First-principles data

compound  space group  case  functional  remark  result
Cu₂Ti  Cmcm  +1.5% uniaxial strain along [001]  DFT-r2SCAN  -  volume 13 Å³/atom
TlScF6  R-3  -  TASK  doubtful  hole mass (harmonic mean over directions) 7.233 m_e
PtPdNi3  Imm2  -  PBEsol+DMFT  -  calculated band gap 0.0 eV
CuScS₂  R-3m  -  DFT (LDA)  -  mean electron effective mass 0.69 m_e
LaLuAsBi  R3m  -  WC  -  calculated band gap 0.0 eV
Sn₂VSSe₅  P3m1  on the lattice of TaSn2SSe5  SCAN+rVV10  -  density of states within about 0.2 eV of the Fermi level 0.257 states/eV per atom; spin polarisation near the Fermi level 83.73 %; largest spin moment on one atom 1.608 μB
Sn₂Pd₂Nd  I4/mmm  -  mBEEF  -  volume 23 Å³/atom
IrFe₃N  Pm-3m  -  r2SCAN-L  -  volume 11 Å³/atom
Zn₄NaAs₃  R-3m  +1.6% uniaxial strain along [11-20], other dimensions held  DFT-HSE06  -  calculated smallest direct gap 0.696 eV; energy relative to the unstrained cell 1.691 meV/atom; uniaxial stress, positive in tension 1.858 GPa
AlZnMg₆  Cmmm  Cmmm order  DFT-r2SCAN  -  calculated band gap 0.0 eV
C6H4F4I2N2  P-1  -  r2SCAN+rVV10  doubtful: it includes the strain energy of another functional's geometry  formation energy -0.5 eV/atom
GaAl₃  Pm-3m  -  DFT-PBEsol  doubtful  density of states within about 0.2 eV of the Fermi level 0.387 states/eV per atom
Cu₄AgRu₃  P2/m  on the lattice of Co3AgCu4  DFT-PBEsol  -  calculated band gap 0.0 eV
Ga7AlTe8  P3m1  -  HSE06+D3(BJ)  -  calculated smallest direct gap 1.514 eV
C₄H₁₂F₄O₂Se₂Sn₂  P-1  at 1 GPa  r2SCAN+D3(BJ)  -  mean electron effective mass 1.39 m_e
SnAl₅Pd₃Ru₃  Cmm2  +0.5% biaxial strain in the (001) plane  PBEsol+DMFT  -  largest lasting moment of a d shell in the paramagnet 0.035 μB; largest instantaneous moment of a d shell 1.372 μB; mass enhancement of the quasiparticles 1.052
RhLa₃Se₂  I4/mmm  -  HSEsol+SOC  -  calculated band gap 0.0 eV
SnGe  C2/m  -1.2% biaxial strain in the (010) plane  DFT-r2SCAN  -  volume 23 Å³/atom
AlIn₃NSb₃  P3m1  -  MS-B86bl  -  density of states within about 0.2 eV of the Fermi level 0.170 states/eV per atom
Y₅As  R-3m  -  SevenNet-l3i5 (machine-learned potential)  -  lowest optical phonon at the zone centre (negative if imaginary) 38.08 cm⁻¹
IrTa  P4/nmm  -  DFT-r2SCAN  -  calculated band gap 0.0 eV
Ni4AgAl5  P4/mmm  -  PET-OMat-S (machine-learned potential)  -  volume 13 Å³/atom
AlV₂  I4/mmm  -  PET-OMat-S (machine-learned potential)  without LO-TO splitting  highest zone-center phonon frequency 343 cm-1
Pb₂CuLiCl₆  R3  -  DFT-PBEsol  -  onset of strong absorption (10 per μm) 3.014 eV; reflectance at 589 nm 16.73 %; refractive index at 589 nm 2.384; extinction coefficient at 589 nm 0.000; refractive index at 193 nm 1.763; extinction coefficient at 193 nm 1.373
Bi6O8Se  R-3  -  WC  doubtful: it includes the strain energy of another functional's geometry  formation energy -1.1 eV/atom
Sn₄Pb₂Se₅Te  P3m1  -  DFT-HSE06  -  calculated band gap 0.4 eV
Si₂C₃  C2/m  +1% uniaxial strain along [100]  PBEsol+D3(BJ)  -  calculated smallest direct gap 1.373 eV
Al₄Sb₃Se  Cmmm  on the lattice of Sc4Sb3Se  DFT-r2SCAN  -  mean distance to the nearest neighbour 2.890 Å; mean distance from the Al site to its 6 nearest neighbours 2.896 Å
Al₃Ga₅TeSe₇  P3m1  at 6 GPa  HSEsol  -  calculated smallest direct gap 1.584 eV
CoO  P6₃mc  -  r2SCAN+SOC  not the ground state  calculated band gap 0.0 eV
K2PbHfSe4  P2/m  -  SCAN+rVV10  -  volume 28 Å³/atom
MgZnLa2Ge2  Immm  -  PET-MAD-S 1.6 (machine-learned potential)  -  lowest optical phonon at the zone centre (negative if imaginary) 64.87 cm⁻¹